DFT results

Q: What does r²SCAN give for Ti2Ge3Si (#20)?
A: The resistivity at 300 K of a square wire 8 nm wide in r2SCAN, with any correction for spin-orbit coupling is 27.3 μΩ cm, the Drude lifetime of the electrons at 300 K in r2SCAN, with any correction for spin-orbit coupling is 14.1 fs, the phonon-limited resistivity at 77 K by Ziman's formula in r2SCAN, with any correction for spin-orbit coupling is 1.54 μΩ cm, the plasma energy in r2SCAN, with any correction for spin-orbit coupling is 4.99 eV, the rise of the phonon-limited resistivity with temperature at 300 K in r2SCAN, with any correction for spin-orbit coupling is 0.387 % per K and the ratio of the highest to the lowest resistivity by direction in r2SCAN, with any correction for spin-orbit coupling is 1.19.

Task: estimate the r²SCAN result for BaCd (#221) (spin-orbit: if heavy).
Answer: resistivity at 300 K of a square wire 8 nm wide in r2SCAN, with any correction for spin-orbit coupling 38.0 μΩ cm

Task: estimate the r²SCAN result for Ti3SiN2 (#194).
Answer: resistivity at 300 K of a square wire 8 nm wide in r2SCAN, with any correction for spin-orbit coupling 65.4 μΩ cm, Drude lifetime of the electrons at 300 K in r2SCAN, with any correction for spin-orbit coupling 9.2 fs, phonon-limited resistivity at 77 K by Ziman's formula 3.96 μΩ cm, plasma energy in r2SCAN, with any correction for spin-orbit coupling 3.17 eV, rise of the phonon-limited resistivity with temperature at 300 K in r2SCAN, with any correction for spin-orbit coupling 0.447 % per K and ratio of the highest to the lowest resistivity by direction in r2SCAN, with any correction for spin-orbit coupling 1.24

Task: estimate the r²SCAN result for La4As3S (#65).
Answer: resistivity at 300 K of a square wire 8 nm wide in r2SCAN, with any correction for spin-orbit coupling 50.4 μΩ cm, Drude lifetime of the electrons at 300 K in r2SCAN, with any correction for spin-orbit coupling 18.4 fs, phonon-limited resistivity at 77 K by Ziman's formula in r2SCAN, with any correction for spin-orbit coupling 3.81 μΩ cm, plasma energy in r2SCAN, with any correction for spin-orbit coupling 3.29 eV, rise of the phonon-limited resistivity with temperature at 300 K in r2SCAN, with any correction for spin-orbit coupling 0.360 % per K and ratio of the highest to the lowest resistivity by direction 1.02

Q: What does r²SCAN give for Sr2Cu5Al5 (Amm2)?
A: The resistivity at 300 K of a square wire 8 nm wide in r2SCAN, with any correction for spin-orbit coupling is 48.9 μΩ cm, the Drude lifetime of the electrons at 300 K is 13.66 fs, the phonon-limited resistivity at 77 K by Ziman's formula in r2SCAN, with any correction for spin-orbit coupling is 5.39 μΩ cm, the plasma energy in r2SCAN is 3.30 eV, the rise of the phonon-limited resistivity with temperature at 300 K in r2SCAN, with any correction for spin-orbit coupling is 0.367 % per K and the ratio of the highest to the lowest resistivity by direction in r2SCAN, with any correction for spin-orbit coupling is 1.31.

Q: What does r²SCAN give for NiGaGe (#216)?
A: The resistivity at 300 K of a square wire 8 nm wide in r2SCAN, with any correction for spin-orbit coupling is 17.8 μΩ cm, the Drude lifetime of the electrons at 300 K in r2SCAN, with any correction for spin-orbit coupling is 9.3 fs, the phonon-limited resistivity at 77 K by Ziman's formula in r2SCAN, with any correction for spin-orbit coupling is 1.51 μΩ cm, the plasma energy in r2SCAN, with any correction for spin-orbit coupling is 7.40 eV, the rise of the phonon-limited resistivity with temperature at 300 K in r2SCAN, with any correction for spin-orbit coupling is 0.362 % per K and the ratio of the highest to the lowest resistivity by direction in r2SCAN, with any correction for spin-orbit coupling is 1.00.

Q: What does r²SCAN give for In2AsS (#123)?
A: The resistivity at 300 K of a square wire 8 nm wide in r2SCAN, with any correction for spin-orbit coupling is 26.1 μΩ cm, the Drude lifetime of the electrons at 300 K in r2SCAN, with any correction for spin-orbit coupling is 8.2 fs, the phonon-limited resistivity at 77 K by Ziman's formula is 2.69 μΩ cm, the plasma energy in r2SCAN, with any correction for spin-orbit coupling is 5.92 eV, the rise of the phonon-limited resistivity with temperature at 300 K in r2SCAN, with any correction for spin-orbit coupling is 0.359 % per K and the ratio of the highest to the lowest resistivity by direction in r2SCAN, with any correction for spin-orbit coupling is 1.23.

Task: estimate the r²SCAN result for Ca3Rh4Ga4 (#217).
Answer: resistivity at 300 K of a square wire 8 nm wide in r2SCAN, with any correction for spin-orbit coupling 136.0 μΩ cm, Drude lifetime of the electrons at 300 K 20.11 fs, phonon-limited resistivity at 77 K by Ziman's formula in r2SCAN, with any correction for spin-orbit coupling 13.00 μΩ cm, plasma energy in r2SCAN 1.84 eV, rise of the phonon-limited resistivity with temperature at 300 K in r2SCAN, with any correction for spin-orbit coupling 0.354 % per K and ratio of the highest to the lowest resistivity by direction in r2SCAN, with any correction for spin-orbit coupling 1.00